Calculated properties

With r2SCAN+rVV10, we obtain for the band of the O-H stretch of OH bonded to Hf (the lower in wavenumber of 2 such; one mode per cell) at the reacting site before the step O-HfCl(OH)2* + H2O → O-Hf(OH)3* + HCl (earlier: HfCl4 binds at O-H and loses Cl as HCl, then H2O replaces the grafted group's Cl with OH, releasing HCl (twice)) on hydroxylated α-cristobalite SiO₂(101) (single silanols, 4.9 OH/nm²) (simulation cell of 1.6 nm²) (remark: such values missed their lab check in r2SCAN+rVV10) a harmonic frequency ω of 3805 cm^-1, a band position with Morse anharmonic correction of 3620 cm^-1 and a harmonic vibrational frequency upon H-to-D isotopic substitution of 2769 cm^-1.